Simulation summary

4H-SiC, substitutional calcium impurity at the silicon site (CaSi), 4H polytype, charge 0, spin 1, on the quasi-cubic site of Si, about Cs symmetry
functional: PBEsol on HSE06 geometries
remark: such values missed their lab check; not corrected for spin contamination
spin-spin contribution to the zero-field splitting D: 1261 MHz
magnitude of the spin-spin contribution to the fine-structure parameter E: 339 MHz